First-principles data

Calculations on a substitutional Bi dopant (BiGe) in germanium (ground-state configuration in each charge state) with DD-r2SCAN yield a diagonal component of the isotropic elastic dipole tensor, P$_{11}$ = P$_{22}$ = P$_{33}$ (charge state +1, E$_F$ at VBM, positive for lattice expansion) of 8.1 eV. Calculations on Ti on the Zn site (TiZn) in zinc(II) selenide (ground-state configuration in each charge state) with DD-r2SCAN (remark: not checked against measurements) yield a diagonal component of the isotropic elastic dipole tensor, P$_{11}$ = P$_{22}$ = P$_{33}$ (charge state +2, E$_F$ at VBM, positive for lattice expansion) of 6.0 eV. With HSE06, we obtain for a substitutional Fe dopant (FeC) in diamond (carbon) (ground-state configuration in each charge state) a one third of the trace of the isotropic elastic dipole tensor, Tr(P)/3, in the 0 charge state (positive if the defect expands the lattice) of 22.8 eV. Calculations on Co on In's site in zinc-blende InP (space group F-43m) (in its lowest form at each charge) with r2SCAN yield a diagonal component of the isotropic elastic dipole tensor, P$_{11}$ = P$_{22}$ = P$_{33}$ (charge state -1, E$_F$ at VBM, positive for lattice expansion) of -7.6 eV. With DD-r2SCAN, we obtain for Ta on Ga's site in zinc-blende GaAs (space group F-43m) (in its lowest form at each charge) a one third of the trace of the isotropic elastic dipole tensor, Tr(P)/3, in the 0 charge state (positive if the defect expands the lattice) of 3.8 eV. Calculations on Ir on the Ta site (IrTa) in rock-salt tantalum monocarbide with r2SCAN (remark: not checked against measurements) yield a triply degenerate eigenvalue of the elastic dipole tensor (> 0 for dilatation of the crystal) of -1.3 eV. Calculations on Cr on the Al site (CrAl) in aluminum arsenide (ground-state configuration in each charge state) with HSE06 (remark: not checked against measurements) yield a diagonal component of the isotropic elastic dipole tensor, P$_{11}$ = P$_{22}$ = P$_{33}$ (charge state +1, E$_F$ at VBM, positive for lattice expansion) of 0.2 eV. Calculations on Ir on the Ga site (IrGa) in gallium(III) phosphide (ground-state configuration in each charge state) with DD-r2SCAN (remark: the spin is unsure; not checked against measurements) yield a diagonal component of the isotropic elastic dipole tensor, P$_{11}$ = P$_{22}$ = P$_{33}$ (charge state -1, E$_F$ at VBM, positive for lattice expansion) of -1.6 eV. Calculations on Be in an interstitial position (Be$_{\mathrm{i}}$) in magnesia (at the lowest point of the migration energy curve) with PBEsol (remark: not checked against measurements) yield a diagonal component of the isotropic elastic dipole tensor, P$_{11}$ = P$_{22}$ = P$_{33}$ (charge state +2, E$_F$ at VBM, positive for lattice expansion) of 11.8 eV.